Computed values

acetone adsorbed on fluorinated monoclinic HfO2(-111), with 18.3 F per nm² (coverage 0.76 per nm², intact) was studied in r2SCAN+rVV10 (remark: the surface is metastable, as it has a lower form; a bond of the surface opens), where its shortest O_ads–Hf_surf bond distance equals 2.17 Å, its largest change in C–O bond distance upon adsorption equals 0.028 Å and its largest adsorption-induced change in C-C bond length equals -0.028 Å.